{"formula": "scandium aluminum indium nitride Sc3Al2InN6", "sg": "Cm", "xc": "PBEsol", "calculated band gap [eV]": 0.6}
{"formula": "La2AlGaO6", "sg": "R-3", "xc": "PBEsol", "calculated band gap [eV]": 4.3}
{"formula": "WMoSeSTe2", "case": "two-dimensional crystal", "xc": "GLLB-SC", "calculated band gap [eV]": 1.7}
{"formula": "cadmium tin oxide Cd2SnO4", "case": "slab cut parallel to the (010) plane, about 10 Å thick, with Mg for the outermost Cd", "xc": "HSE06@PBE", "calculated band gap [eV]": 2.7}